DFT results

Compound; Space group; Case; Theory; Shortest distance from S to the nearest S [Å]; Shortest distance from S to the nearest Si [Å]; Shortest distance from S to the nearest Ni [Å]; Shortest distance from Si to the nearest Si [Å]; Shortest distance from Si to the nearest Ni [Å]; Shortest distance from Ni to the nearest Ni [Å]
nickel monosilicide; Pnma; sulfur atoms randomly occupying silicon lattice sites, 3.1 defects per 100 lattice sites, i.e. 6% of the Si sublattice; DFT-PBEsol; 2.88; 2.67; 2.18; 2.61; 2.24; 2.60